Computed values

We ran GGA-PBEsol on Cu$_{3}$Co$_{7}$ [Amm2, no. 38] (uniaxial strain ∥ [010]: +2%, transverse dimensions constant) and found that its net magnetic moment μ is 1.11 μB per atom. When GaIn$_{2}$N$_{2}$As [Imm2, no. 44] is calculated with PET-MAD-S 1.6 (machine-learned potential), the volume is 17.5 Å^3/atom. When hcp Cu is calculated with vdW-DF, the average DOS within approximately ±0.2 eV of the Fermi level is 0.319 states/eV per atom and the mean magnitude of the group velocity on the Fermi surface is 10.62 10⁵ m/s. We ran r²SCAN on zinc-blende TaC and found that its bulk modulus K is 237 GPa. Measurements on TaC (Fm-3m) find a bulk modulus of 330 GPa (298 K, isothermal). When Hg3Zn3P4 [P-43m] is calculated with PET-OMat-S (machine-learned potential) (remark: without LO-TO splitting), the top zone-centre optical mode is 239 1/cm. When Ba2RuTaO6 [P4/mmm] is calculated with GGA-PBE, the net magnetic moment μ is 0.11 μB per atom. We ran GLLB-SC on Pt$_{2}$Ti$_{2}$GeSi [R3m, no. 160] ((11-20) biaxial strain, ε = -1%) and found that its hole eff. mass (directional harmonic avg.) is 0.788 m₀. We ran r2SCAN+D3(BJ) on Al$_{2}$SeS [P-6m2, no. 187] (P = 4 GPa) and found that its volume is 21.2 Å^3/atom. We ran PET-OMAD-S (machine-learned potential) on Ga$_{3}$In$_{5}$Te$_{8}$ [C2, no. 5] (applied [100]–[010] shear of +1.5%) and found that its strain energy is 0.343 meV atom⁻¹ and its shear stress τ is 0.251 GPa. We ran DFT-LDA on Hg$_{6}$S$_{2}$SeTe$_{3}$ [Cm, no. 8] and found that its formation energy from the elements is -0.16 eV per atom. We ran GGA-PBE on L10 MnNi [P4/mmm] and found that its formation energy from the elements is -0.04 eV per atom. We ran r²SCAN on OsTaBa$_{2}$O$_{6}$ [P4/mmm, no. 123] and found that its formation energy from the elements is -2.64 eV per atom. When DyLiPCl [R3m, no. 160] is calculated with PBE+D3(BJ), the cell parameter a is 3.927 Å, the unit-cell edge length c is 19.01 Å, the crystal density is 4.627 g/cm3 and the mean nearest-neighbor separation is 2.645 Å. When Ga$_{6}$P$_{2}$AsSb$_{3}$ [Pm, no. 6] is calculated with GGA-PBEsol, the elastic Debye temperature θ$_{D}$ is 298.5 K. We ran GFN1-xTB (tight binding) on Al$_{2}$Ga$_{4}$SbPAs$_{4}$ [C2, no. 5] ((001) biaxial strain, ε = +2%) and found that its strain energy is 4.630 meV atom⁻¹ and its mean biaxial stress (tension positive) is 1.525 GPa. We ran Stillinger-Weber (force field) on an ultrathin sheet of Mo$_{2}$SSe$_{3}$ (uniaxial strain of +4% parallel to the shortest primitive vector) and found that its minimum optical phonon frequency ω$_{min}$ at the Γ point (imaginary modes negative) is 124.2 1/cm. When CoVSi [Pnma, no. 62] ((001) biaxial strain, ε = +1.5%) is calculated with GGA-PBEsol, the strain energy is 6.346 meV atom⁻¹ and the mean biaxial stress (tension positive) is 5.657 GPa. When AlCoCu$_{2}$ [P-3m1, no. 164] is calculated with PET-OMat-S (machine-learned potential), the volume is 12.4 Å^3/atom. When TiP-type MoC (in the unit cell of MoN) is calculated with GGA-PBEsol, the mean nearest-neighbor separation is 2.155 Å and the mean C-site bond distance (CN = 6) is 2.162 Å. We ran GGA-PBEsol on SnZrGe$_{2}$O$_{8}$ [P2/m, no. 10] and found that its hole eff. mass (directional harmonic avg.) is 1.490 m₀. We ran r²SCAN on In3GaAl2Sb6 [P-4m2] (+2% biaxial strain in the (001) plane) and found that its theoretical E$_{gap}$ is 0.46 eV. We ran PBE+U on VNa$_{5}$O$_{5}$ [C2/c, no. 15] and found that its formation energy from the elements is -2.01 eV per atom. We ran GGA-PBEsol on B6P [R-3m] (+1% biaxial strain in the (10-10) plane) and found that its strain energy is 2.575 meV atom⁻¹ and its mean biaxial stress (tension positive) is 4.719 GPa. When SbBr$_{4}$ [Cmmm, no. 65] is calculated with PBE+D3(BJ), the formation energy from the elements is -0.68 eV per atom. When an ultrathin sheet of GeSb$_{2}$S$_{4}$ is calculated with DFT-LDA (remark: doubtful), the EA is 4.94 eV. We ran MACE-MPA-0 (machine-learned potential) on L12 Pd$_{3}$Sn [Pm-3m, no. 221] and found that its modulus of rigidity (Hill average) is 56.51 GPa, its VRH Young's modulus is 150.3 GPa, its single-crystal elastic constant C11 is 204.0 GPa, its single-crystal elastic constant C12 is 119.6 GPa, its single-crystal elastic constant C44 is 68.72 GPa and its polycrystalline Poisson's ratio ν (Hill average) is 0.330. We ran GGA-PBE on thortveitite-type V$_{2}$Mn$_{2}$O$_{7}$ and found that its net magnetic moment μ is 0.91 μB per atom. When VCuNa$_{4}$O$_{5}$ [Cmcm, no. 63] is calculated with r²SCAN, the net magnetic moment μ is 0.18 μB per atom. We ran AM05 on NbTaN$_{2}$ [Pmm2, no. 25] (P = 6 GPa) and found that its theoretical E$_{gap}$ is 0.00 eV. We ran DFT-LDA on In [I4/mmm, no. 139] and found that its single-crystal elastic constant C44 is 11.63 GPa. Experimentally, it has a C44 of 6.6 GPa (tetragonal). When MoW$_{2}$HfN$_{4}$ [P-3m1, no. 164] ((10-10) biaxial strain, ε = -1.5%) is calculated with MACE-MPA-0 (machine-learned potential), the strain energy is 9.193 meV atom⁻¹ and the mean biaxial stress (tension positive) is -9.244 GPa. When Ga$_{4}$PNSb$_{2}$ [I-4, no. 82] is calculated with DFT-LDA, the minimum optical phonon frequency ω$_{min}$ at the Γ point (imaginary modes negative) is 73.42 1/cm.